Calculated properties

TiW2SnS8 (C2/m) by PET-MAD-S 1.6 (machine-learned potential) => formation energy -0.8 eV per atom
GeSiO4 (C2) by DFT-LDA => formation energy -2.4 eV per atom
orthorhombic Ge2Sn (Imm2) by PET-OMat-S (machine-learned potential) => formation energy 0.0 eV per atom
cubic cadmium thioindate (Fd-3m) by PBEsol+D3 => formation energy -0.7 eV per atom
AlInGa6As8 (Pm) by DFT-LDA => formation energy -0.3 eV per atom
orthorhombic Fe3Ni2Pt (Cmmm) by DFT-LDA (remark: doubtful: it includes the strain energy of another functional's geometry) => formation energy 0.0 eV per atom
monoclinic ordered Sn0.5Ge0.5Bi2Se4 (Cm), 2D form, 1 layer by r²SCAN+D3(BJ) (remark: doubtful: it includes the strain energy of another functional's geometry) => formation energy -0.3 eV per atom
monoclinic Br2ClSc (Pm) by GGA-PBE (remark: doubtful: it relaxed to a cell whose proportions differ from the given one's by over 8%) => formation energy -1.9 eV per atom
Cs2SnI6 (Fm-3m) by PET-MAD-S 1.6 (machine-learned potential) => formation energy -1.2 eV per atom
rhombohedral AlGaS3 (R3c) by PBE+D3(BJ) => formation energy -0.9 eV per atom
rhombohedral Cd3Nb2PSb3 (R3m) by PET-OMAD-S (machine-learned potential) => formation energy 0.1 eV per atom
α-cristobalite silicon dioxide (P4_12_12) by GGA-PBEsol => formation energy -2.8 eV per atom; vs expt.: formation enthalpy = -908.35 kJ/mol (α cristobalite, 298 K)
triclinic GeO8SiSnZr (P-1) by r²SCAN => formation energy -2.5 eV per atom
InGaSe2 (P-3m1) by PBE+D3(BJ) => formation energy -0.5 eV per atom
Co5Ni3Ge5Si3 (Pm) by GGA-PBEsol (remark: doubtful: it includes the strain energy of another functional's geometry) => formation energy -0.3 eV per atom
monoclinic B2CuIr2Pd (Cc) by rSCAN (remark: doubtful: it includes the strain energy of another functional's geometry) => formation energy -0.3 eV per atom